Calculated properties

gaseous ZnMe(O2CH), name: (formato)(methyl)zinc
functional: G0W0@ωB97X-D3(BJ)//ωB97X-D3(BJ)
remark: not checked against measurements
E$_{B}$ of occupied level 8 (numbered from the HOMO, degenerate levels grouped): 16.5 eV
E$_{B}$ of occupied level 9 (numbered from the HOMO, degenerate levels grouped): 17.4 eV
E$_{B}$ of occupied level 10 (numbered from the HOMO, degenerate levels grouped): 17.4 eV
E$_{B}$ of occupied level 11 (numbered from the HOMO, degenerate levels grouped): 17.7 eV
E$_{B}$ of occupied level 12 (numbered from the HOMO, degenerate levels grouped): 17.7 eV
E$_{B}$ of occupied level 13 (numbered from the HOMO, degenerate levels grouped): 20.5 eV

gaseous InMe3(NCMe), name: (acetonitrile)trimethylindium
functional: G0W0@ωB97X-D3(BJ)//ωB97X-D3(BJ)
remark: not checked against measurements
E$_{B}$ of occupied level 8 (numbered from the HOMO, degenerate levels grouped): 20.5 eV
E$_{B}$ of occupied level 9 (numbered from the HOMO, degenerate levels grouped): 20.9 eV
E$_{B}$ of occupied level 10 (numbered from the HOMO, degenerate levels grouped): 22.6 eV
E$_{B}$ of occupied level 11 (numbered from the HOMO, degenerate levels grouped): 22.8 eV
E$_{B}$ of occupied level 12 (numbered from the HOMO, degenerate levels grouped): 25.9 eV
E$_{B}$ of occupied level 13 (numbered from the HOMO, degenerate levels grouped): 29.7 eV

gaseous Mg(NMe2)2, name: bis(dimethylamido)magnesium
functional: G0W0@ωB97X-D3(BJ)//ωB97X-D3(BJ)
remark: not checked against measurements
E$_{B}$ of occupied level 8 (numbered from the HOMO, degenerate levels grouped): 15.4 eV
E$_{B}$ of occupied level 9 (numbered from the HOMO, degenerate levels grouped): 19.5 eV
E$_{B}$ of occupied level 10 (numbered from the HOMO, degenerate levels grouped): 22.4 eV
E$_{B}$ of occupied level 11 (numbered from the HOMO, degenerate levels grouped): 26.6 eV

gaseous TeH(OEt), name: ethoxohydridotellurium
functional: G0W0@ωB97X-D3(BJ)//ωB97X-D3(BJ)
remark: not checked against measurements
E$_{B}$ of occupied level 8 (numbered from the HOMO, degenerate levels grouped): 15.8 eV
E$_{B}$ of occupied level 9 (numbered from the HOMO, degenerate levels grouped): 16.3 eV
E$_{B}$ of occupied level 10 (numbered from the HOMO, degenerate levels grouped): 20.0 eV
E$_{B}$ of occupied level 11 (numbered from the HOMO, degenerate levels grouped): 20.5 eV
E$_{B}$ of occupied level 12 (numbered from the HOMO, degenerate levels grouped): 24.2 eV
E$_{B}$ of occupied level 13 (numbered from the HOMO, degenerate levels grouped): 30.7 eV

gaseous GaClBr2, name: dibromochlorogallium
functional: G0W0@ωB97X-D3(BJ)//ωB97X-D3(BJ)
remark: not checked against measurements
E$_{B}$ of occupied level 8 (numbered from the HOMO, degenerate levels grouped): 15.9 eV
E$_{B}$ of occupied level 9 (numbered from the HOMO, degenerate levels grouped): 24.4 eV
E$_{B}$ of occupied level 10 (numbered from the HOMO, degenerate levels grouped): 24.6 eV
E$_{B}$ of occupied level 11 (numbered from the HOMO, degenerate levels grouped): 25.4 eV
E$_{B}$ of occupied level 12 (numbered from the HOMO, degenerate levels grouped): 28.3 eV
E$_{B}$ of occupied level 13 (numbered from the HOMO, degenerate levels grouped): 28.3 eV

gaseous Mg(iPr)2, name: diisopropylmagnesium
functional: G0W0@ωB97X-D3(BJ)//ωB97X-D3(BJ)
remark: not checked against measurements
E$_{B}$ of occupied level 8 (numbered from the HOMO, degenerate levels grouped): 14.9 eV
E$_{B}$ of occupied level 9 (numbered from the HOMO, degenerate levels grouped): 18.4 eV
E$_{B}$ of occupied level 10 (numbered from the HOMO, degenerate levels grouped): 18.4 eV
E$_{B}$ of occupied level 11 (numbered from the HOMO, degenerate levels grouped): 21.9 eV
E$_{B}$ of occupied level 12 (numbered from the HOMO, degenerate levels grouped): 24.0 eV

gaseous In(OEt), name: ethoxoindium
functional: G0W0@ωB97X-D3(BJ)//ωB97X-D3(BJ)
remark: not checked against measurements
E$_{B}$ of occupied level 8 (numbered from the HOMO, degenerate levels grouped): 19.7 eV
E$_{B}$ of occupied level 9 (numbered from the HOMO, degenerate levels grouped): 23.4 eV
E$_{B}$ of occupied level 10 (numbered from the HOMO, degenerate levels grouped): 24.2 eV
E$_{B}$ of occupied level 11 (numbered from the HOMO, degenerate levels grouped): 24.3 eV
E$_{B}$ of occupied level 12 (numbered from the HOMO, degenerate levels grouped): 29.2 eV

gaseous Sn(allyl)2, name: bis(allyl)tin
functional: G0W0@ωB97X-D3(BJ)//ωB97X-D3(BJ)
remark: not checked against measurements
E$_{B}$ of occupied level 8 (numbered from the HOMO, degenerate levels grouped): 14.4 eV
E$_{B}$ of occupied level 9 (numbered from the HOMO, degenerate levels grouped): 14.8 eV
E$_{B}$ of occupied level 10 (numbered from the HOMO, degenerate levels grouped): 14.9 eV
E$_{B}$ of occupied level 11 (numbered from the HOMO, degenerate levels grouped): 15.5 eV
E$_{B}$ of occupied level 12 (numbered from the HOMO, degenerate levels grouped): 16.4 eV
E$_{B}$ of occupied level 13 (numbered from the HOMO, degenerate levels grouped): 18.2 eV

gaseous SnMe2(NH2)2, name: diamidodimethyltin
functional: G0W0@ωB97X-D3(BJ)//ωB97X-D3(BJ)
remark: not checked against measurements
E$_{B}$ of occupied level 8 (numbered from the HOMO, degenerate levels grouped): 15.8 eV
E$_{B}$ of occupied level 9 (numbered from the HOMO, degenerate levels grouped): 15.9 eV
E$_{B}$ of occupied level 10 (numbered from the HOMO, degenerate levels grouped): 22.3 eV
E$_{B}$ of occupied level 11 (numbered from the HOMO, degenerate levels grouped): 25.7 eV

gaseous AlH3(C2H4), name: (ethylene)trihydridoaluminium
functional: G0W0@ωB97X-D3(BJ)//ωB97X-D3(BJ)
remark: not checked against measurements
E$_{B}$ of occupied level 8 (numbered from the HOMO, degenerate levels grouped): 25.9 eV

gaseous ZnMe(OAc), name: (acetato)(methyl)zinc
functional: G0W0@ωB97X-D3(BJ)//ωB97X-D3(BJ)
remark: not checked against measurements
E$_{B}$ of occupied level 8 (numbered from the HOMO, degenerate levels grouped): 14.5 eV
E$_{B}$ of occupied level 9 (numbered from the HOMO, degenerate levels grouped): 15.8 eV
E$_{B}$ of occupied level 10 (numbered from the HOMO, degenerate levels grouped): 15.9 eV
E$_{B}$ of occupied level 11 (numbered from the HOMO, degenerate levels grouped): 16.0 eV
E$_{B}$ of occupied level 12 (numbered from the HOMO, degenerate levels grouped): 17.1 eV
E$_{B}$ of occupied level 13 (numbered from the HOMO, degenerate levels grouped): 17.2 eV

gaseous Si(OH)2, name: dihydroxosilicon
functional: G0W0@ωB97X-D3(BJ)//ωB97X-D3(BJ)
remark: not checked against measurements
E$_{B}$ of occupied level 8 (numbered from the HOMO, degenerate levels grouped): 31.7 eV

gaseous ZnH(SiMe3), name: hydrido(trimethylsilyl)zinc
functional: G0W0@ωB97X-D3(BJ)//ωB97X-D3(BJ)
remark: not checked against measurements
E$_{B}$ of occupied level 8 (numbered from the HOMO, degenerate levels grouped): 16.9 eV
E$_{B}$ of occupied level 9 (numbered from the HOMO, degenerate levels grouped): 21.9 eV
E$_{B}$ of occupied level 10 (numbered from the HOMO, degenerate levels grouped): 22.8 eV